First-principles data

In₂GaP₃ (#31), neutral P self-interstitial (Pᵢ), 24-atom cell, from the pure elements
functional: PBEsol
formation energy E_f: 2.76 eV

GaAlP2 (Pmm2), neutral Ga vacancy (site 2 of 2), 48-atom cell, from the pure elements
functional: PBEsol
remark: doubtful
formation energy E_f: 4.58 eV

MgCd₅HgTe₇ (#1), neutral Mg-on-Cd antisite defect (MgCd) (site 2 of 5), 28-atom cell, from the pure elements
functional: r2SCAN+SOC
remark: doubtful: it includes the strain energy of another functional's geometry
formation energy E_f: -0.97 eV

MgTaIrZn (#216), Cu-on-Ir substitution (CuIr), 1 in 8
functional: PBEsol
theoretical energy gap between occupied and unoccupied states: 0.000 eV

SrAuP (Immm), (100) surface, 4.3 Å film
functional: PBEsol
E_vac − E_CBM: 3.23 eV

YNbSn (#129), neutral Nb-on-Y antisite defect (NbY), 24-atom cell, from the pure elements
functional: r2SCAN+D3(BJ)-ATM
formation energy E_f: 1.78 eV

Hf₂Ti₃CN₄ (#107)
functional: PBEsol
density of states N(E) averaged over approximately EF ± 0.4 eV: 0.354 states/eV per atom

hexagonal chromium disilicide, Ta-on-Cr substitution (TaCr), 1 in 9
functional: WC
theoretical energy gap between occupied and unoccupied states: 0.000 eV

Hf2Al (I4/mcm), (100) surface, 13.5 Å film
functional: r2SCAN+rVV10+SOC
density of states N(E) averaged over approximately EF ± 0.2 eV: 0.831 states/eV per atom

Y₈BTe₄Se₃ (#166), I-on-Te substitution (ITe) (site 1 of 2), 1 in 8
functional: PET-OMat-S (machine-learned potential)
substitution energy E_sub: 0.44 eV

(100) Co₂NiAgAl₄ surface (#65), 6.0 Å film
functional: HSE06
remark: doubtful: it includes the strain energy of another functional's geometry
specific surface energy: 1.76 J m⁻²

(110) Y₂ZnAl surface (#225), 7.5 Å film
functional: r2SCAN+D3(BJ)-ATM+SOC
WF: 3.73 eV

(11-20) HfTiN₂ surface (#166), 6.2 Å film
functional: r2SCAN
nearest-neighbor distance averaged over all atoms: 2.050 angstrom
distance between the top and bottom atomic planes of the slab: 4.566 angstrom
shortest nearest-neighbor distance: 1.997 angstrom

MgLaZn (#189)
functional: MACE-MPA-0 (machine-learned potential)
E_f: -0.27 eV/atom

(11-20) SrNi₂Ge surface (#166), 8.2 Å film
functional: HISS
density of states N(E) averaged over approximately EF ± 0.2 eV: 0.535 states/eV per atom

Ga₂SSe₂ (#109)
functional: LDA
theoretical largest energy gap near the Fermi level: 1.614 eV
theoretical energy gap between occupied and unoccupied states: 1.614 eV

Pt₇Sn₃ (#12)
functional: PBEsol
density of states N(E) averaged over approximately EF ± 0.2 eV: 0.255 states/eV per atom
VRH shear modulus G: 57.82 GPa
Young's modulus E in the Hill approximation: 157.6 GPa
ν_VRH: 0.363
polycrystalline longitudinal elastic wave velocity vl: 3.954 km s⁻¹
speed of sound (shear waves, polycrystal): 1.833 km s⁻¹

(110) LaPd₂GeSb surface (#129), 8.9 Å film
functional: HSE06
remark: doubtful: it includes the strain energy of another functional's geometry
specific surface energy: 1.09 J m⁻²

(11-20) HgIn₄P₄S surface (#160), 6.2 Å film
functional: HLE17
theoretical bandgap: 1.59 eV

KHI₂ (#140)
functional: r2SCAN-L
electron effective mass m*: 0.82 mₑ

cesium hexachloroniobate(V) (CsNbCl₆) (#166), Ta-on-Nb substitution (TaNb), 1 in 4
functional: PET-OMat-S (machine-learned potential)
substitution energy E_sub: -0.78 eV

LaBi₂AlO₆ (#146), Sc-on-La substitution (ScLa), 1 in 4
functional: r2SCAN
theoretical largest energy gap near the Fermi level: 3.217 eV
theoretical energy gap between occupied and unoccupied states: 3.217 eV

(11-20) VCoSi surface (#166), 3.7 Å film
functional: HISS
remark: doubtful: it includes the strain energy of another functional's geometry
specific surface energy: 2.22 J m⁻²

V₅GaB₂ (#140), neutral interstitial H (Hᵢ), 32-atom cell
functional: r2SCAN
density of states N(E) averaged over approximately EF ± 0.4 eV: 0.523 states/eV per atom